First-principles data

Formula & System & Theory & Remark & Helium vibrational wavenumber in the fixed host (lowest of three modes) [cm⁻¹] & He vibrational frequency (host atoms fixed, middle of three modes) [cm⁻¹] & Vibrational frequency ν$_{max}$ of He (highest of 3 modes, fixed host) [cm⁻¹] \\
\hline
additional He atom in a-Ta$_{36}$Si$_{14}$N$_{50}$ & in one cell, at the highest saddle of the easiest endless path, with nearby atoms Ta 1.84, Si 2.06, N 2.17 Å away & DFT (r2SCAN) & a learned potential made the glass; no mode is imaginary here, as the unstable one also moves the host & 293 & 482 & 1031 \\